First-principles data

At the r²SCAN+rVV10 level, wz-AlN:Zn,Ta with 16.7% Zn and 8.33% Ta as percentages of all cation sites (stress-free, one quasi-random Al36Zn8Ta4N48 cell, single domain) shows a clamped-ion contribution to the piezoelectric constant e33 of -0.60 C/m², an ionic contribution to the piezoelectric coefficient e33 of 2.15 C/m² and an elastic stiffness coefficient C33, clamped-ion contribution of 450 GPa.

At the LC-ωPBE-D3(BJ)/SMD//B3LYP-D4 level, the aqueous cleavage of the Si-F bond of Si(OSiH3)3-F (a cluster model of fluorinated SiO2) by HO2⁻ (keeping its O-O bond) (3 further explicit waters, etchant at 1 mol/L, associative path) (remark: this method missed its lab check; the change with temperature is unreliable) shows a log10 k (Eyring, per bond, k in s⁻¹, 80 °C, 1 M etchant) of 6.4.

According to LDA, oxygen-deficient antipolar Pbca Hf₀.₅Zr₀.₅O₂ with cation fractions of 6.25% Y and 6.25% Ga compensated by vacancies at 3.12% of the oxygen positions (stress-free, one quasi-random Hf14Zr14Y2Ga2O62 cell) (remark: not checked against measurements) has a shortest axis of the pseudocubic unit cell of 4.984 angstrom, an intermediate pseudo-cubic cell parameter of 5.043 angstrom and a length of the longest pseudocubic cell edge of 5.185 angstrom.

According to r²SCAN+rVV10, a zero-bias MIM junction of FE Hf₀.₅Zr₀.₅O₂(111) (Pca2_1) with Ru(0001) on both sides (6 cation planes thick, ordered alloy, hcp Ru strained to fit the film, abrupt single-domain model, polarization counted from cubic fluorite, with Ta in place of all the outermost cations and 1/2 O added for each outermost cation at its top interface, polarized away from the top interface) (remark: the same calculation in HSE06 missed its lab check) has an electron barrier height for polarization directed away from the interface of 1.20 eV, a conduction-band offset from the electrode Fermi level (P toward the interface) of 2.06 eV, a p-type SBH (polarization away from the interface) of 3.40 eV and a Schottky barrier for holes Φ_Bp (P toward the contact) of 2.54 eV.